DFT (PBEsol) gives tetragonal Ga4PAs2Sb in P-4m2 a bulk modulus of 68 GPa.